Simulation summary

Compound  Space group  System  Functional  Remark  Result
•N≡Ga3 dangling bond with an added F, near the interface of Al2SiO5 on GaN(0001)  -  1.2 Å into the GaN from interface 2, the N face, (000-1), of GaN against Al2SiO5  TASK  one site in one model; one charge is only metastable; a lower structure may be missing; the passivant doesn't stay bonded at the defect; the defect moves or rebonds away from this site; the carrier is trapped on other atoms nearby; its depth differs with its charge; the same calculation in HSE06 missed its lab check  thermodynamic charge-state transition energy (+1/-1) from the valence band top of GaN -0.10 eV
zinc(II) oxide  -  Na–vacancy defect pair (NaZn–VO), charge 0, spin 1/2, about Cs symmetry, nucleus: O with 4 Zn at 1.93 to 2.01 Å, 4.6 Å from the atom with the most spin  HSE06  this charge is never the stable one  oxygen-17 hyperfine interaction tensor eigenvalue closest to zero -11.2 MHz; principal component of A(¹⁷O) with the second-largest magnitude -11.3 MHz; ¹⁷O principal hyperfine coupling constant (largest in magnitude) -21.6 MHz; core spin-polarisation contribution to A_iso(¹⁷O) 2.61 MHz
amorphous Ga-Zn mixed oxide with a molar Ga-to-Zn ratio of 1:1  -  O atom (bonded to 3 Ga; 3.54 Å from the defect) at an O vacancy (charge +2; the missing O was bonded to 2 Ga and 1 Zn; nearest metals Zn at 2.1 Å, Ga at 2.1 Å, Ga at 2.5 Å, Ga at 3.1 Å and Ga at 3.7 Å)  r2SCAN  such values missed their lab check; a learned potential made the glass; includes a lasting rearrangement of the glass  ¹⁷O quadrupolar coupling constant C_Q 4.25 MHz; quadrupole asymmetry parameter η 0.51
gallium(III) arsenide  -  As–Be defect pair (AsGa–BeGa), charge -1  r2SCAN  -  avg. Bader charge (2 Ga sites, 4.4 Å from defect center) 0.66 e; q_Bader(As) for one atom 4.4 Å from the defect center -0.58 e; avg. Bader charge (2 Ga sites, 5.2 Å from defect center) 0.66 e; q_Bader(Ga) for one atom 5.9 Å from the defect center 0.66 e
single Zn atom adsorbed at the B step edge (triangular microfacet) of Ir(111)  -  -  RPBE  the same calculation in r2SCAN+rVV10 missed its lab check on metal adatoms  adsorption energy of the adatom attached to the step from the lower terrace, free-atom reference (negative = bound) -1.778 eV
SiH2Cl2(a) → SiHCl2(a) + H(a) on Si-terminated CoSi2(111) predosed to a coverage of 5.4 Co atoms/nm²  -  1.12 nm² cell  harmonic transition-state theory on r2SCAN+rVV10//rev-vdW-DF2  the same calculation in rev-vdW-DF2 missed its lab check on clean surfaces' barriers; may include the slab's own magnetism; an adsorbed state may be short-lived; it may split as it lands  base-10 logarithm of the forward reaction rate constant in s⁻¹ at 200 °C 12.6; base-10 logarithm of the forward reaction rate constant in s⁻¹ at 300 °C 12.6; base-10 logarithm of the forward reaction rate constant in s⁻¹ at 400 °C 12.7
iron monoaluminide  Pm-3m  in tension along [111], other stresses relaxed  PBEsol  past the first instability in r2SCAN  Cauchy stress at 17.5% tensile strain 29.4 GPa; Cauchy stress at 20% tensile strain 29.8 GPa; Cauchy stress at 22.5% tensile strain 30.0 GPa; Cauchy stress at 25% tensile strain 30.0 GPa; Cauchy stress at 27.5% tensile strain 29.8 GPa; Cauchy stress at 30% tensile strain 29.4 GPa
amorphous HfO2 on amorphous InGa3Zn2O8  -  O vacancy with added F (charge +1; 1.1 Å into the amorphous InGa3Zn2O8 from the interface; nearest its centre are F at 0.0 Å, Hf at 2.0 Å and O at 2.6 Å) in a stack  PBEsol on HSE06 geometries  atoms' shifts narrowly missed their lab check; one small model of the interface; includes a wider rearrangement of the stack  defect-induced Zn 2p core-level binding-energy shift without final-state effects, for an individual atom 3.4 Å from the defect centre 0.57 eV; defect-induced Zn 2p core-level binding energy shift (initial-state approximation, single atom at 3.5 Å from the defect centre, lower-valued of 2 groups there) -0.07 eV; defect-induced initial-state Zn 2p binding-energy shift for one atom 3.5 Å from the defect center (higher-valued of 2 site types at that distance) 0.12 eV
amorphous LaAlO3  -  reaction La-O + HCl → La-Cl + H-O of one molecule with one La-O bond, lowest found in a search over such bonds  PBE0-D3(BJ) on r2SCAN+rVV10 geometries  the same calculation in r2SCAN+rVV10 missed its lab check on reaction energies; a learned potential made the glass; the search is unsure in glasses with a metal  energy of reaction from the separated gas molecule and glass, negative when energetically favored -1.75 eV
tungsten disilicide  I4/mmm  substitutional Be on the W site (BeW)  optB86b-vdW on r2SCAN geometries  not checked against measurements; may not be converged with the cell's size  solution energy of Be relative to bulk Be and bulk W 3.42 eV
interstitial H at the Σ5 (210)[001] symmetric tilt grain boundary in diamond-cubic Si  -  charge 0, one solute atom per 0.99 nm²  HSE06  not checked against measurements  E_seg at the most stable segregation site, relative to an interstitial site in bulk Si (negative if bound) -0.42 eV
alpha-quartz germanium oxide  -  substitutional Al on the Ge site (AlGe), charge +1, spin 1, about C2 symmetry, nucleus: Ge with 4 O at 1.72 to 1.75 Å, 3.76 Å from the atom with the most spin, mean of 2 alike  PBEsol on HSE06 geometries  -  nuclear quadrupole coupling constant CQ of ⁷³Ge 9.77 MHz; spin density integrated over the atom's Voronoi cell -0.001 electrons
amorphous mixed oxide of indium, gallium and zinc in the atomic proportions 2:1:2  -  O atom (bonded to 2 In and 1 Zn at 1.98 to 2.14 Å), defect-free, quenched sample 6  r2SCAN  such values missed their lab check; a learned potential made the glass  ¹⁷O quadrupolar coupling constant C_Q 4.82 MHz; quadrupole asymmetry parameter η 0.69
clean Co(0001)  -  surface Co atom (bonded to H and 9 Co; level with the adsorbate-free surface's top heavy atom; one of 2 alike) beside the adsorbed product of the step BH3 → BH2* + H*, coverage 1.19 per nm²  r2SCAN on r2SCAN+rVV10 geometries  the product may have lower forms  Bader charge on Co in the ground state 0.06 e; Bader charge of Co with the core hole (hole charge included) -0.06 e; ground-state μ_spin(Co) 1.82 μ_B; local spin moment of Co in the presence of the core hole 0.48 μ_B
solid Mg(C14H29N2Si)2 (C14H29N2Si has SMILES C[Si](C)(CN1CCCCC1)[N-]C1CCCCC1)  -  molecular crystal, space group P2/c, 4 formula units per primitive cell  rev-vdW-DF2  this method missed its lab check on differences between like compounds; this functional's sublimation energies depend on the pseudopotentials  sublimation energy excluding zero-point and thermal contributions 176.4 kJ/mol; estimated sublimation enthalpy ΔH_sub at 298 K (static ΔE_sub − 2RT) 171.4 kJ/mol; energy required to separate the crystal into isolated molecules frozen at their crystal geometry 182.7 kJ/mol; ΔE_relax (isolated molecule, crystal geometry → optimized geometry) -6.3 kJ/mol
polar orthorhombic (Pca21) HfO2 with Mg on 3.12% of the cation sites and Ta on 6.25% of the cation sites  -  stress-free, one quasi-random Hf29Ta2MgO64 cell, uniform polarization reversal with oxygen crossing the cation planes, through Pbcm  PBEsol  the same calculation in r2SCAN+rVV10 missed its lab check; real films switch at far lower fields  intrinsic coercive field from max. dE/dP along the path, forward switching 17.6 MV/cm; theoretical intrinsic coercivity from the steepest slope of the polarization-reversal path, backward 17.8 MV/cm
gas-phase ligand exchange between Mo(CH3)2F4 and Al(CH3)3 to form Mo(CH3)3F3 and Al(CH3)2F  -  -  ωB97M-V//ωB97X-D3(BJ)  -  Eckart tunnelling factor κ at 100 °C for the highest TS 1; Eckart tunnelling factor κ at 200 °C for the highest TS 1; Eckart tunnelling factor κ at 300 °C for the highest TS 1; Eckart tunnelling factor κ at 400 °C for the highest TS 1
clean adatom-covered Ge(111)-(2×2) surface  -  neutral Se atom on Ge's site, 1.66 nm² cell  r2SCAN+rVV10  this method missed its lab check; includes a rearrangement of the surface  segregation energy from the sixth atomic layer to the top atomic layer (a site that bears an adatom), negative if favourable -1.82 eV
formation of HCl and SiH(OH)2(OGeH3) from HOCl and SiH(OH)2(GeH3) in aqueous solution  -  undissociated molecules at 1 mol/L in pure water, no explicit solvent  ωB97M-V/SMD//B3LYP-D4  checked against only a few measurements  ΔG of reaction (25 °C) -390.0 kJ/mol; electronic energy change of the reaction -393.7 kJ/mol
ordered Hf0.5Zr0.5O2  Pc  Ta–H defect pair (Ta_Hf–H_i), polar orthorhombic phase, Hf and Zr in alternate (001) planes, charge +1, spin 1/2, about C1 symmetry, nucleus: Zr with 7 O at 2.04 to 2.25 Å, 3.46 Å from the atom with the most spin  DD-PBE0 on HSE06 geometries  hardly checked against measurements for such a metal; this charge is never the stable one; the isotropic part lacks core polarization  Zr-91 spin-dipolar hyperfine constant A_dip (A∥ = A_iso + 2A_dip) -0.43 MHz
O-site Cl in amorphous Ga-Zn mixed oxide ([Ga]:[Zn] = 2:1)  -  at an O site originally bonded to Ga at 1.94 Å, Zn at 1.97 Å, Zn at 1.98 Å, Ga at 2.13 Å, Fermi level at the conduction band minimum, against ½Cl2 and ½O2  HSE06 (relaxed in HSE06)  a learned potential made the glass; not checked against measurements; one site in one model  formation energy at charge +1 2.27 eV
bilayer of GaSe-type GaInS2 (S-Ga-In-S from the bottom) on PtSe2 in AbC AbbA stacking  -  sites lettered from the bottom, anions in capitals, strained to a common lattice  rev-vdW-DF2  not checked against measurements; sensitive to the choice of valence shells  interlayer spacing d (between the facing atomic planes) 2.899 Å
alpha-aluminium oxide  R-3c  Ca–Si defect pair (CaAl–SiAl), charge +1, spin 1/2, about C1 symmetry  DD-PBE0 on HSE06 geometries  -  total spin-up minus spin-down population of the Al atoms -0.02 electrons; total spin-up minus spin-down population of the Ca atoms 0.01 electrons; total spin-up minus spin-down population of the O atoms 1.00 electrons; total spin-up minus spin-down population of the Si atoms 0.00 electrons
the aqueous cleavage of the Al-N bond of AlCl2(H2O)-NH2 (a cluster model of AlN) by H3PO4  -  3 further explicit waters, etchant at 1 mol/L, a path on which the metal first binds the new group  PBE0-D3(BJ)/SMD//B3LYP-D4  this method missed its lab check; includes the metal's uptake of water; the metal may hold too few waters  G_rel of the reactant complex (RC) at 25 °C, with the infinitely separated reactants set to zero -20.0 kJ/mol; Gibbs free energy of the first transition state (Al-O bond formation) relative to the separated reactants at 25 °C 13.8 kJ/mol; ΔG for forming the first intermediate, with the bond unbroken and a new non-water ligand on the metal, from the separate reactants at 25 °C 2.5 kJ/mol; ΔG(TS2, 3 H transfers) vs. separated reactants at 25 °C 1.0 kJ/mol; ΔG(separated reactants → Int2) at 25 °C, with the bond still intact and a new ligand other than water on the metal -42.6 kJ/mol; Gibbs energy ΔG at 25 °C of transition state 3 (aluminum–nitrogen bond cleavage accompanied by hydrogen transfer) referenced to infinitely separated reactants 20.5 kJ/mol